A S substitutional on C next to a Ti substitutional on Si (S_C–Ti_Si) in 4H-silicon carbide (P63mc) (4H polytype, charge 0, spin 1, on the quasi-cubic site of C and the quasi-cubic site of Si, about C3v symmetry, nucleus: Ti with 4 C at 2.05 to 2.50 Å and 1 S at 2.31 Å, part of the defect and with the most spin) was studied in PBEsol on HSE06 geometries, where its spin density integrated over the atom's Voronoi cell equals 1.004 electrons. A Zn substitutional on Sn next to a Zn substitutional on Sn (Zn_Sn–Zn_Sn) in rutile tin dioxide (P42/mnm) (charge -3, spin 1/2, about Cs symmetry, nucleus: Sn with 6 O at 2.01 to 2.10 Å, 3.69 Å from the atom with the most spin) was studied in HSE06, where its spin density integrated over the atom's Voronoi cell equals 0.000 electrons. Within PBEsol on HSE06 geometries, an Al substitutional on Hf next to a F substitutional on O (Al_Hf–F_O) in HZO (Pc) (polar orthorhombic phase, Hf and Zr in alternate (001) planes, charge +1, spin 1/2, on the O site with 2 Hf and 1 Zr at a mean 2.11 Å, about C1 symmetry, nucleus: Al with 5 O at 1.84 to 1.96 Å, part of the defect, 1.96 Å from the atom with the most spin) (remark: a lower, rearranged state exists) is found to have a spin density integrated over the atom's Voronoi cell of -0.007 electrons. Within r2SCAN on HSE06 geometries, La on Hf's site next to Sn on Hf's site in monoclinic HfO2 (P21/c) (charge 0, spin 1/2, about C1 symmetry, nucleus: Hf with 7 O at 2.00 to 2.34 Å, 2.17 Å from the atom with the most spin) is found to have a spin density integrated over the atom's Voronoi cell of -0.013 electrons. Within HSE06, Si on Ga's site next to Te on P's site in zinc-blende GaP (F-43m) (charge +1, spin 1/2, about C3v symmetry, nucleus: P with 4 Ga at 2.36 Å, 5.52 Å from the atom with the most spin, mean of 3 alike) (remark: this charge is never the stable one) is found to have a spin density integrated over the atom's Voronoi cell of 0.011 electrons, a net s-electron spin within the atom's projector augmented-wave sphere of 0.002 electrons and a p-orbital spin population in the atom's PAW sphere of 0.005 electrons. Within PBEsol on HSE06 geometries, a Mg substitutional on Ga next to a Si substitutional on Ga (Mg_Ga–Si_Ga) in beta-gallium oxide (C2/m) (charge +1, spin 1/2, on the Ga site with 4 O at a mean 1.84 Å and the Ga site with 6 O at a mean 2.00 Å, about C1 symmetry, nucleus: Si with 4 O at 1.64 to 1.66 Å, part of the defect, 4.48 Å from the atom with the most spin) is found to have a spin density integrated over the atom's Voronoi cell of 0.000 electrons. Within r2SCAN on HSE06 geometries, Ir on Ti's site in tetragonal SrTiO3 (I4/mcm) (charge 0, spin 1/2, about C1 symmetry, nucleus: Sr with 12 O at 2.65 to 2.87 Å, 3.38 Å from the atom with the most spin) (remark: some of the distortion may be the host's own) is found to have a spin density integrated over the atom's Voronoi cell of 0.001 electrons. An Y substitutional on Ge (Y_Ge) in hexagonal germanium dioxide (charge 0, spin 1/2, about C1 symmetry, nucleus: Y with 6 O at 2.04 to 3.05 Å, part of the defect, 2.48 Å from the atom with the most spin) was studied in PBEsol on HSE06 geometries (remark: a lower, rearranged state exists), where its spin density integrated over the atom's Voronoi cell equals -0.008 electrons. A Ni substitutional on La (Ni_La) in hexagonal lanthanum oxide (charge -1, spin 1, about C3v symmetry, nucleus: La with 7 O at 2.33 to 2.80 Å, 3.32 Å from the atom with the most spin, mean of 3 alike) was studied in DD-PBE0 on HSE06 geometries, where its spin density integrated over the atom's Voronoi cell equals 0.000 electrons. A Ni interstitial defect (Ni_i) in α-alumina (R-3c) (charge +3, spin 1/2, about Ci symmetry, nucleus: Ni with 6 O at 1.85 to 1.98 Å and 2 Al at 2.27 to 2.28 Å, part of the defect and with the most spin) was studied in PBEsol on HSE06 geometries, where its spin density integrated over the atom's Voronoi cell equals 0.674 electrons. A Mn substitutional on Si (Mn_Si) in zincblende SiGe (an ordered alloy, charge 0, spin 3/2, about C3v symmetry, nucleus: Ge with 4 Si at 2.40 to 2.41 Å, 6.05 Å from the atom with the most spin, mean of 6 alike) was studied in DD-PBE0 on HSE06 geometries (remark: may be spin-contaminated; sensitive to the k-mesh), where its spin density integrated over the atom's Voronoi cell equals -0.019 electrons. Within DD-PBE0 on HSE06 geometries, substitutional B next to substitutional Te (B_Si–Te_Si) in diamond cubic silicon (charge 0, spin 1/2, about Cs symmetry, nucleus: Si with 3 Si at 2.34 Å and 1 Te at 2.64 Å, 4.21 Å from the atom with the most spin) (remark: the cell is far too small for this state; sensitive to the k-mesh) is found to have a spin density integrated over the atom's Voronoi cell of 0.066 electrons. A N substitutional on P next to a P-on-In antisite defect (N_P–P_In) in ZB indium phosphide (charge +1, spin 1/2, about C3v symmetry, nucleus: P with 3 P at 2.26 Å, part of the defect, 3.23 Å from the atom with the most spin) was studied in HSE06 (remark: this charge is never the stable one), where its spin density integrated over the atom's Voronoi cell equals 0.043 electrons, its net s-electron spin within the atom's projector augmented-wave sphere equals 0.017 electrons and its p-orbital spin population in the atom's PAW sphere equals 0.023 electrons. A B substitutional on Si next to a S substitutional on O (B_Si–S_O) in low quartz (silica) (charge 0, spin 1/2, about C1 symmetry, nucleus: Si with 3 O at 1.61 Å and 1 S at 2.09 Å, 2.09 Å from the atom with the most spin) was studied in PBEsol on HSE06 geometries, where its spin density integrated over the atom's Voronoi cell equals 0.009 electrons. Within HSE06, a Cl substitutional on O next to a N substitutional on O (Cl_O–N_O) in monoclinic zirconia (P21/c) (charge -1, spin 1/2, on the O site with 4 Zr at a mean 2.21 Å and the O site with 3 Zr at a mean 2.09 Å, about C1 symmetry, nucleus: Zr with 7 O at 2.04 to 2.31 Å, 3.27 Å from the atom with the most spin) is found to have a spin density integrated over the atom's Voronoi cell of 0.020 electrons, a net s-electron spin within the atom's projector augmented-wave sphere of 0.001 electrons and a d contribution to the site's PAW-sphere spin magnetisation of 0.014 electrons. An Al substitutional on Y next to an Al substitutional on Y (Al_Y–Al_Y) in cubic yttrium oxide (Ia-3) (charge -1, spin 1/2, on the Y site with 6 O at a mean 2.28 Å and the Y site with 6 O at a mean 2.28 Å, about C1 symmetry, nucleus: Y with 6 O at 2.24 to 2.39 Å, 3.83 Å from the atom with the most spin) was studied in DD-PBE0 on HSE06 geometries, where its spin density integrated over the atom's Voronoi cell equals 0.120 electrons. A Si substitutional on Al next to a Ti substitutional on Al (Si_Al–Ti_Al) in w-aluminum nitride (charge +1, spin 1/2, about C1 symmetry, nucleus: Al with 4 N at 1.88 to 1.90 Å, 3.02 Å from the atom with the most spin) was studied in r2SCAN on HSE06 geometries, where its spin density integrated over the atom's Voronoi cell equals 0.005 electrons. A Nb substitutional on Si (Nb_Si) in β-silicon nitride (P63/m) (charge 0, spin 1/2, about Cs symmetry, nucleus: Si with 4 N at 1.69 to 1.74 Å, 3.03 Å from the atom with the most spin, mean of 2 alike) was studied in r2SCAN on HSE06 geometries, where its spin density integrated over the atom's Voronoi cell equals 0.011 electrons. A Pd substitutional on In (Pd_In) in bixbyite indium oxide (Ia-3) (charge 0, spin 1/2, on the In site with 6 O at a mean 2.18 Å, about Ci symmetry, nucleus: Pd with 6 O at 2.06 to 2.27 Å, part of the defect and with the most spin) was studied in r2SCAN on HSE06 geometries, where its spin density integrated over the atom's Voronoi cell equals 0.627 electrons. Within PBEsol on HSE06 geometries, a B substitutional on Si next to a C substitutional on N (B_Si–C_N) in orthorhombic disilicon dinitride oxide (Cmc21) (charge -1, spin 1/2, about C1 symmetry, nucleus: Si with 1 O at 1.63 Å, 2 N at 1.72 to 1.75 Å and 1 C at 1.81 Å, 1.81 Å from the atom with the most spin) is found to have a spin density integrated over the atom's Voronoi cell of 0.027 electrons. The Bi–vacancy pair (Bi_Ge–V_Ge) in diamond-cubic germanium (at the measured lattice, charge 0, spin 1/2, about Cs symmetry, nucleus: Ge with 4 Ge at 2.44 to 2.46 Å, 4.18 Å from the atom with the most spin, mean of 2 alike) was studied in HSE06 (remark: probably depends on the cell's size; sensitive to the k-mesh), where its spin density integrated over the atom's Voronoi cell equals 0.020 electrons, its net s-electron spin within the atom's projector augmented-wave sphere equals 0.001 electrons and its p-orbital spin population in the atom's PAW sphere equals 0.011 electrons. Within HSE06, a Fe substitutional on Hf (Fe_Hf) in hafnon (hafnium silicate) (charge +1, spin 7/2, about C1 symmetry, nucleus: Si with 4 O at 1.60 to 1.66 Å, 3.32 Å from the atom with the most spin) is found to have a spin density integrated over the atom's Voronoi cell of -0.012 electrons, a net s-electron spin within the atom's projector augmented-wave sphere of -0.005 electrons, a p-orbital spin population in the atom's PAW sphere of -0.011 electrons and a d contribution to the site's PAW-sphere spin magnetisation of 0.001 electrons. Within DD-PBE0 on HSE06 geometries, a Te substitutional on As next to a missing Ga atom (Te_As–V_Ga) in zincblende gallium arsenide (charge 0, spin 1, about C3v symmetry, nucleus: Ga with 4 As at 2.45 to 2.46 Å, 4.85 Å from the atom with the most spin, mean of 3 alike) (remark: the ground state is unsure; probably depends on the cell's size) is found to have a spin density integrated over the atom's Voronoi cell of 0.000 electrons. A missing O atom next to a H interstitial defect (V_O–H_i) in tetragonal zirconium silicate (I41/amd) (charge 0, spin 1/2, about Cs symmetry, nucleus: Zr with 7 O at 2.09 to 2.30 Å and 1 H at 2.36 Å, 3.76 Å from the atom with the most spin) was studied in HSE06 (remark: this charge is never the stable one), where its spin density integrated over the atom's Voronoi cell equals 0.139 electrons, its net s-electron spin within the atom's projector augmented-wave sphere equals 0.015 electrons, its p-orbital spin population in the atom's PAW sphere equals 0.002 electrons, its d contribution to the site's PAW-sphere spin magnetisation equals 0.110 electrons and its f-orbital spin population in the atom's PAW sphere equals 0.001 electrons.